When a (100) film of Fe4Ni5 (about 11 Å thick ({110} on the underlying cubic axes)) is calculated with HISS, the magnetization M is 1.9 μB/atom.
We ran HSE06 on the Cd2Mg2S3Te(11-20) surface (space group #156) (d_slab = 8.4 Å) and found that its calculated band gap is 2.6 eV.
When AuCZr2 (space group #63) is calculated with PET-OMat-S (machine-learned potential), the shear modulus (VRH average) is 64.93 GPa, the E_VRH is 169.6 GPa, the ν_VRH is 0.306, the longitudinal sound speed in the polycrystalline material is 4.900 km/s, the polycrystalline transverse sound velocity is 2.589 km/s and the θ_D^el is 336.6 K.
We ran PET-OMat-S (machine-learned potential) on the GaRhV2(100) surface (space group #139) (d_slab = 6.2 Å) and found that its surface energy is 2.0 J m-2.
When vanadium incorporated on the Sn sublattice in stannite-type Cu2HgSe4Sn (site fraction 1/5) is calculated with LDA, the net spin magnetic moment per cell is 0.926 μ_B and the highest spin magnetic moment among all atomic sites is 1.442 μ_B.
We ran r2SCAN+SOC on the AuBaSn3(100) surface (space group #107) (d_slab = 10.0 Å) and found that its E_vac − E_F is 3.7 eV.
We ran LDA+U on the Cd_Zn defect in F6In2MnZn (space group #225) (site fraction 1/4) and found that its net spin magnetic moment per cell is 20 μ_B and its highest spin magnetic moment among all atomic sites is 4.681 μ_B.
We ran HSE06 on the CoNi2Sn4(001) surface (space group #12) (d_slab = 15.0 Å) and found that its calculated band gap is 0.0 eV.